Simulation summary

clean GaSb(110) surface, reaction In (adatom) + Ga (top layer) → In (top layer) + Ga (adatom) (incorporation of an adatom), 1.58 nm² simulation cell; r²SCAN+rVV10; mean length of the In atom's bonds to the host (in the top layer): 2.78 Å